When hexagonal Zn6Au4Sr (space group P-6m2) is calculated with DFT-r2SCAN, the density of states within about 0.4 eV of the Fermi energy is 0.354 states/eV per atom.

When rhombohedral CeRbSe2 (11-20) (space group R-3m) (4.3-Å-thick slab) is calculated with r²SCAN+SOC, the net spin moment is 0.25 μB per atom.